Calculated properties

With r²SCAN+DMFT at 600 K with a fixed double counting, paramagnetic, we obtain for Mn2GaC MAX phase (P63/mmc) (double counting: fixed, bands: r2scan, kelvin: 600) a charge gap of the paramagnetic DMFT solution of 0.0 eV.